We ran DFT-PBEsol on a (110)-oriented zinc blende GeSi surface (5.9 Å film, hydrogen-capped) and found that its conduction band minimum below the vacuum level is 3.23 eV. We ran DFT-PBE on a 2D form of Ga2In4SSe5 (remark: doubtful) and found that its conduction band minimum below the vacuum level is 4.19 eV. We ran DFT-PBE on a slab cut parallel to the (001) plane of GeO4Zr (about 11 Å thick) and found that its conduction band minimum below the vacuum level is 3.88 eV. We ran DFT-PBE on the (11-20) surface of Ga5Sb4Bi in R3m (8.9 Å film) and found that its conduction band minimum below the vacuum level is 4.02 eV.